{"formula": "tetragonal Mg-Ni-Pt-Zn compound Mg2Ni2PtZn5", "sg": "P4/mbm", "xc": "r2SCAN", "hyperbolic bandwidth [eV]": 0.00, "⟨ε2^inter⟩ (800–2500 nm)": 39}
{"formula": "cubic magnesium gallium nitride Mg6Ga2N", "sg": "Fm-3m", "xc": "r2SCAN", "plasma frequency [eV]": 5.29, "root-mean-square Fermi velocity [×10⁵ m/s]": 7.03, "resistivity–mean free path product (ρλ) [×10⁻¹⁶ Ω m²]": 13.1}